{"compound": "ordered GaP₀.₅As₀.₅", "space_group": "Pm", "system": "S-on-As substitution (site 1 of 3), site fraction 1/6", "method": "r2SCAN meta-GGA", "lattice constant a [Å]": 6.837, "lattice constant b [Å]": 3.929, "lattice constant c [Å]": 9.606, "mean distance from the doped site to its 4 nearest neighbours [Å]": 2.467, "change in volume per atom [%]": 0.267}
{"compound": "ordered Zr₀.₄Ti₀.₆N(0 0 1) slab", "space_group": "C2/m", "system": "9.8 Å thick film", "method": "DFT (PBE)", "remark": "doubtful: it includes the strain energy of another functional's geometry", "surface energy [J/m2]": 1.8}
{"compound": "rutile vanadium dioxide", "method": "DFT-LDA", "density of states within about 0.2 eV of the Fermi level [states/eV per atom]": 0.573, "spin polarisation near the Fermi level [%]": 65.19, "largest spin moment on one atom [μB]": 0.914}
{"compound": "ordered Sn₀.₅Ge₀.₅Te₀.₅Se₀.₅", "system": "2D form", "method": "PET-MAD-S 1.6 (machine-learned potential)", "remark": "doubtful: it relaxed to a cell whose proportions differ from the given one's by over 8%", "formation energy [eV/atom]": -0.1}